Simulation summary

DFT-PBE predicts that CaO$_6$SrTi$_2$ [I$\bar{4}$2m] (remark: doubtful: it includes the strain energy of another functional's geometry) has an energy of mixing from SrTiO3 and CaTiO3 in the I4/mcm structure of 6.164 meV/atom.